Calculated properties

[a study of an altermagnet's splitting in HSE06 (with r²SCAN+rVV10's k-mesh correction)] orthorhombic Rb2OsTaO6 (Imma): average altermagnetic spin splitting (HSE06) = 0.036 eV
[a study of an altermagnet's splitting in HSE06 (with r²SCAN+U's k-mesh correction)] tetragonal Ni2CrF6 (P4_2/mnm): average altermagnetic spin splitting (HSE06) = 0.037 eV
[a study of an altermagnet's splitting in HSE06 (with r²SCAN+U's k-mesh correction)] CrClF2 (P42/mnm): average altermagnetic spin splitting (HSE06) = 0.200 eV
[a test of r²SCAN+U's magnetic order (no splitting calculated)] Mn2SnO4 (Cmmm): average altermagnetic spin splitting (HSE06) = 0.000 eV
[a test of r²SCAN+U+rVV10's magnetic order (no splitting calculated)] CoTeO4 (P21/c): average altermagnetic spin splitting (HSE06) = 0.000 eV
[a test of r²SCAN+U's magnetic order (no splitting calculated)] double perovskite La2CoIrO6: average altermagnetic spin splitting (HSE06) = 0.000 eV
[a study of an altermagnet's splitting in HSE06 (with r²SCAN+U's k-mesh correction)] monoclinic CaCoF5 (C2/c) (remark: from a coarse k-mesh): average altermagnetic spin splitting (HSE06) = 0.024 eV
[a test of r²SCAN+U's magnetic order (no splitting calculated)] LiMn2F6 (P42nm): average altermagnetic spin splitting (HSE06) = 0.000 eV
[a test of r²SCAN+U's magnetic order (no splitting calculated)] orthorhombic NiFeO(AsO4) (Imma): average altermagnetic spin splitting (HSE06) = 0.000 eV
[a study of an altermagnet's splitting in HSE06 (with r²SCAN's k-mesh correction)] NiPtO2(OH)2 (Fdd2) (remark: from a coarse k-mesh): average altermagnetic spin splitting (HSE06) = 0.044 eV
[a study of an altermagnet's splitting in HSE06 (with r²SCAN's k-mesh correction)] tetragonal LiCuMnF6 (P4_2nm) (remark: from a coarse k-mesh): average altermagnetic spin splitting (HSE06) = 0.032 eV
[a study of an altermagnet's splitting in HSE06 (with r²SCAN+U's k-mesh correction)] Mn2FeOF5 (P-421m) (remark: from a coarse k-mesh): average altermagnetic spin splitting (HSE06) = 0.140 eV
[a study of an altermagnet's splitting in HSE06 (with r²SCAN's k-mesh correction)] monoclinic sodium manganese dioxide (NaMnO2) (C2/c) (remark: from a coarse k-mesh): average altermagnetic spin splitting (HSE06) = 0.141 eV
[a test of r²SCAN+U+rVV10's magnetic order (no splitting calculated)] monoclinic cesium chromium tribromide (CsCrBr3) (C2/c): average altermagnetic spin splitting (HSE06) = 0.000 eV
[a test of r²SCAN's magnetic order (no splitting calculated)] Co2Ga2Se2S3 (P-3m1): average altermagnetic spin splitting (HSE06) = 0.000 eV
[a study of an altermagnet's splitting in HSE06 (with r²SCAN+U's k-mesh correction)] orthorhombic ytterbium chromite (YbCrO3) (Pnma) (remark: from a coarse k-mesh): average altermagnetic spin splitting (HSE06) = 0.024 eV
[a test of r²SCAN+rVV10's magnetic order (no splitting calculated)] Cs2WCl6 (I4/mmm): average altermagnetic spin splitting (HSE06) = 0.000 eV
[a test of r²SCAN+U's magnetic order (no splitting calculated)] Mn2SbO6 (P42/mnm): average altermagnetic spin splitting (HSE06) = 0.000 eV
[DFT-HSE06] orthorhombic Ni2FeOF5 (Pmn2_1) (remark: from a coarse k-mesh): average altermagnetic spin splitting (HSE06) = 0.000 eV
[a test of r²SCAN's magnetic order (no splitting calculated)] NaCuMoO4(OH) (Pnma): average altermagnetic spin splitting (HSE06) = 0.000 eV
[a study of an altermagnet's splitting in HSE06 (with r²SCAN+U+rVV10's k-mesh correction)] KMnCl3 (Pnma): average altermagnetic spin splitting (HSE06) = 0.006 eV
[a test of r²SCAN+U's magnetic order (no splitting calculated)] orthorhombic lithium cobalt silicate (Li2CoSiO4) (Pmn2_1): average altermagnetic spin splitting (HSE06) = 0.000 eV
[a study of an altermagnet's splitting in HSE06 (with r²SCAN's k-mesh correction)] monoclinic Ba2Mn2O5 (C2) (remark: from a coarse k-mesh): average altermagnetic spin splitting (HSE06) = 0.049 eV
[a test of r²SCAN's magnetic order (no splitting calculated)] tetragonal CsAgF3 (I4/mcm): average altermagnetic spin splitting (HSE06) = 0.000 eV
[a test of r²SCAN+U's magnetic order (no splitting calculated)] CoB2O4 (C2/c): average altermagnetic spin splitting (HSE06) = 0.000 eV
[a test of r²SCAN+U's magnetic order (no splitting calculated)] tetragonal iron tetrafluoride (FeF4) (P-42_1m): average altermagnetic spin splitting (HSE06) = 0.000 eV
[a test of r²SCAN+U's magnetic order (no splitting calculated)] NiOsO3(OH) (Pc): average altermagnetic spin splitting (HSE06) = 0.000 eV
[a test of r²SCAN+rVV10's magnetic order (no splitting calculated)] tetragonal rubidium copper trifluoride (RbCuF3) (I4/mcm): average altermagnetic spin splitting (HSE06) = 0.000 eV
[a test of r²SCAN+U's magnetic order (no splitting calculated)] 3R-silver nickelate: average altermagnetic spin splitting (HSE06) = 0.000 eV
[a study of an altermagnet's splitting in HSE06 (with r²SCAN+U+rVV10's k-mesh correction)] MnICl (Pmn21): average altermagnetic spin splitting (HSE06) = 0.042 eV
[a test of r²SCAN+U's magnetic order (no splitting calculated)] orthorhombic titanium(III) oxyfluoride (TiOF) (Pca2_1): average altermagnetic spin splitting (HSE06) = 0.000 eV
[a test of r²SCAN+U's magnetic order (no splitting calculated)] orthorhombic chromium(II) orthosilicate (Cr2SiO4) (Fddd): average altermagnetic spin splitting (HSE06) = 0.000 eV